{"formula": "TbPdSb2", "sg": "P4/nmm", "xc": "DFT-r2SCAN", "density [g/cm³]": 8.97, "energy above competing phases [meV/atom]": 68, "states at Fermi level [per eV per atom]": 0.54}
{"formula": "Nb3Ni2Si", "sg": "Fd-3m", "xc": "DFT-PBEsol", "density [g/cm³]": 8.27, "energy above competing phases [meV/atom]": 50, "states at Fermi level [per eV per atom]": 0.81}
{"formula": "Sc6Zr2O", "sg": "C2/m", "xc": "DFT-r2SCAN", "density [g/cm³]": 4.05, "energy above competing phases [meV/atom]": 60, "cohesive energy [eV/atom]": 4.92, "states at Fermi level [per eV per atom]": 1.09}
{"formula": "Ca2MgWO6", "sg": "P21/c", "xc": "r2SCAN+rVV10", "density [g/cm³]": 5.57, "energy above competing phases [meV/atom]": -33, "cohesive energy [eV/atom]": 6.24}